formula	symmetry	case	functional	remark	result
VRh	Pmma	on the lattice of TaRh	r2SCAN+SOC	-	density of states within about 0.4 eV of the Fermi energy 1.308 states/eV per atom
MoCoGe (molybdenum cobalt germanide)	#62	-	r2SCAN meta-GGA	-	density of states within about 0.4 eV of the Fermi energy 0.836 states/eV per atom
Ta-V-Nb compound TaV$_{5}$Nb	#2	at 20 GPa	HSE06 hybrid DFT	-	density of states within about 0.4 eV of the Fermi energy 1.055 states/eV per atom
Ti-Fe-Al compound Ti$_{6}$Fe$_{5}$Al	#71	at 8 GPa	OFR2	-	density of states within about 0.4 eV of the Fermi energy 0.788 states/eV per atom
Zr$_{5}$BSn$_{3}$	#193	+1% uniaxial strain along [1-100], other dimensions held	r2SCAN meta-GGA	-	density of states within about 0.4 eV of the Fermi energy 0.554 states/eV per atom; energy relative to the unstrained structure 1.383 meV atom⁻¹; uniaxial tensile stress (negative in compression) 2.256 GPa
Ti-Al-V-Pd compound TiAlV$_{2}$Pd$_{12}$	#139	-	r2SCAN meta-GGA	-	density of states within about 0.4 eV of the Fermi energy 0.565 states/eV per atom; largest local spin magnetic moment μ$_{spin}$ 1.489 Bohr magnetons
Pd$_{3}$Te$_{8}$ (palladium telluride)	#148	+1.6% uniaxial strain along [0001]	r2SCAN meta-GGA	-	density of states within about 0.4 eV of the Fermi energy 0.512 states/eV per atom; energy relative to the unstrained structure 1.662 meV atom⁻¹; uniaxial tensile stress (negative in compression) 1.273 GPa
Hf$_{3}$Zr$_{6}$Ti$_{3}$Fe$_{2}$Se$_{4}$	#157	at 6 GPa	MS-B86bl	-	density of states within about 0.4 eV of the Fermi energy 0.736 states/eV per atom
Li$_{3}$NpS$_{4}$ (lithium neptunium sulfide)	#69	-	N12	-	density of states within about 0.4 eV of the Fermi energy 0.477 states/eV per atom; spin polarization ratio near the Fermi energy 99.57 %; largest local spin magnetic moment μ$_{spin}$ 2.461 Bohr magnetons
VOBr$_{2}$	#71	no spin	MVS	-	density of states within about 0.4 eV of the Fermi energy 0.654 states/eV per atom
Fe-Mn-Ni compound Fe$_{3}$MnNi$_{12}$	#123	-	DFT (PBEsol)	-	density of states within about 0.4 eV of the Fermi energy 0.845 states/eV per atom; spin polarization ratio near the Fermi energy -37.99 %; VRH shear modulus G 110.4 GPa; E$_{VRH}$ 283.9 GPa; elastic modulus C$_{11}$ 310.3 GPa; elastic modulus C$_{12}$ 173.2 GPa
Mg-Ni-Ga compound MgNi$_{2}$Ga	#225	-	r2SCAN meta-GGA	-	density of states within about 0.4 eV of the Fermi energy 0.565 states/eV per atom
Fe-Ni-Cu compound FeNi$_{9}$Cu$_{2}$	#123	+2.4% uniaxial strain along [001]	PBEsol+SOC	-	density of states within about 0.4 eV of the Fermi energy 1.209 states/eV per atom; largest local spin magnetic moment μ$_{spin}$ 2.762 Bohr magnetons; magnitude of the largest atomic orbital magnetic moment 0.055 Bohr magnetons
TaSn$_{3}$Se$_{6}$Te$_{2}$	#187	-	OFR2	-	density of states within about 0.4 eV of the Fermi energy 0.500 states/eV per atom
Ta-Ru-Ni-Al compound Ta$_{4}$Ru$_{2}$NiAl$_{9}$	#99	-	BEEF-vdW	-	density of states within about 0.4 eV of the Fermi energy 0.698 states/eV per atom
Sc$_{3}$Sb$_{2}$Te	#15	-	DFT (PBEsol)	doubtful: it relaxed to a cell whose proportions differ from the given one's by over 8%	density of states within about 0.4 eV of the Fermi energy 0.432 states/eV per atom; E − E(Immm ordering) -0.187 meV atom⁻¹